First-principles data

Si-terminated bare CoSi2(111) surface (outermost trilayer Si-Co-Si), surface Si atom (bonded to 3 Co and 3 Si, and to C of the adsorbate; level with the adsorbate-free surface's top heavy atom) beside reacted AlMeCl2 (split into AlCl2 (on Co) and CH3 (on Si)), coverage 0.91 per nm² / r2SCAN on r2SCAN+rVV10 geometries (remark: other products may be lower) / ground-state Bader charge of Si: 1.08 e / Bader charge on core-ionised Si, counting the hole's positive charge: 0.02 e
(100)-oriented Si0.5Ge0.5 with a bare surface (tilted dimers, p(2×2) superstructure), surface Si atom (bonded to 2 Si and Ge, and to N of the adsorbate; 0.7 Å below the adsorbate-free surface's top heavy atom) beside intact adsorbed N2H4, coverage 0.82 per nm² / r2SCAN on r2SCAN+rVV10 geometries (remark: one random arrangement of the alloy) / ground-state Bader charge of Si: 0.31 e / Bader charge on core-ionised Si, counting the hole's positive charge: -0.47 e
bare Si(111), with adatoms and rest atoms (2×2), surface Si atom (bonded to H and 3 Si; 1.1 Å below the adsorbate-free surface's top heavy atom) beside reacted HCl (split into Cl (on Si) and H (on Si)), coverage 0.65 per nm² / r2SCAN on r2SCAN+rVV10 geometries (remark: the real surface's full reconstruction is left out; other products may be lower) / ground-state Bader charge of Si: 0.73 e / Bader charge on core-ionised Si, counting the hole's positive charge: -0.81 e
SiO2 (amorphous, 4.1 surface OH per nm²), Si atom (in a molecule with no bond to the surface; bonded to 4 I) of intact adsorbed SiI4, coverage 0.69 per nm² / r2SCAN on r2SCAN+rVV10 geometries (remark: one small patch, and a learned potential made the glass; the surface is metastable, as it has a lower form) / ground-state Bader charge of Si: 1.90 e / Bader charge on core-ionised Si, counting the hole's positive charge: 0.37 e / Bader electrons gained by the adsorbate upon core-hole creation (overestimates the charge transfer): 0.08
Au in Fm-3m, Si diffusion via vacancies, on Au's site, paired with a vacancy of Au / r²SCAN / Bader charge on Si in the most stable configuration: 1.02 e / Si magnetic moment in the lowest-energy configuration: 0 Bohr magnetons / relaxation volume Ω_rel of the lowest-energy state: -4.4 Å3 / closest Si-Au contact in the lowest-energy structure: 2.48 angstrom
PtAl2 in Fm-3m, point defect Si_Al / r²SCAN / q_Bader(Si): 0.78 e / atomic magnetic moment of silicon: 0 Bohr magnetons / relaxation volume: -2.7 Å3 / shortest Si-Pt interatomic distance: 2.49 angstrom / shortest Si-Al interatomic distance: 2.95 angstrom
Ta2N in P-31m, added Si atom, having taken the site of one N, which it pushed off / r²SCAN / q_Bader(Si): -1.07 e / atomic magnetic moment of silicon: 0 Bohr magnetons / relaxation volume: 16.7 Å3 / shortest Si-Ta interatomic distance: 2.33 angstrom / shortest Si-N interatomic distance: 2.69 angstrom
beta-Si3N4 in P63/m, Hf on Si's site next to a vacancy of N, charge -1, on the N site with 3 Si at 1.73 Å / r²SCAN (remark: the vacancy's electrons may be shared out unevenly) / q_Bader(Si) averaged over 2 atoms 2.1 Å from the defect center: 1.90 e / QTAIM charge of a single N atom 2.4 Å away from the defect centre: -2.17 e / q_Bader(N) averaged over 2 atoms 2.5 Å from the defect center: -2.15 e / q_Bader(N) averaged over 3 atoms 2.8 Å from the defect center: -2.30 e / q_Bader(Si) averaged over 2 atoms 3.2 Å from the defect center: 3.08 e / q_Bader(N) averaged over 2 atoms 3.2 Å from the defect center: -2.32 e
bare bixbyite In2O3(111), Si atom (in ClH2Si; bonded to 2 H and Cl, and to O of the surface) of reacted SiH2Cl2 (split into ClH2Si (on O) and Cl (on In)), coverage 0.56 per nm² / r2SCAN on r2SCAN+rVV10 geometries (remark: other products may be lower) / ground-state Bader charge of Si: 2.82 e / Bader charge on core-ionised Si, counting the hole's positive charge: 2.25 e / Bader electrons gained by the adsorbate upon core-hole creation (overestimates the charge transfer): 0.33
monoclinic ZrO2 in P21/c, Al_Zr-Si_Zr complex, charge -1, atom: Si with 4 O at 1.65 to 1.67 Å, part of the defect / r²SCAN / ground-state Bader charge of Si: 3.16 e
4H-SiC in P63mc, B_C-Ga_Si complex, 4H polytype, charge 0, on the C site with 4 Si at 1.89 Å and the Si site with 4 C at 1.89 to 1.90 Å / r²SCAN / q_Bader(Si) averaged over 3 atoms 2.4 Å from the defect center: 2.63 e / q_Bader(C) averaged over 3 atoms 2.5 Å from the defect center: -2.47 e / q_Bader(Si) averaged over 2 atoms 3.3 Å from the defect center: 2.79 e / q_Bader(Si) averaged over 2 atoms 3.7 Å from the defect center: 2.78 e / q_Bader(C) averaged over 3 atoms 3.9 Å from the defect center: -2.70 e / q_Bader(Si) averaged over 2 atoms 3.9 Å from the defect center: 2.75 e
W(110) (clean surface), Si atom (in ClSi; bonded to Cl, and to 4 W of the surface) of reacted SiCl2 (split into ClSi (on W) and Cl (on W)), coverage 0.88 per nm² / r2SCAN on r2SCAN+rVV10 geometries (remark: other products may be lower) / ground-state Bader charge of Si: 0.44 e / Bader charge on core-ionised Si, counting the hole's positive charge: -0.20 e / Bader electrons gained by the adsorbate upon core-hole creation (overestimates the charge transfer): 1.43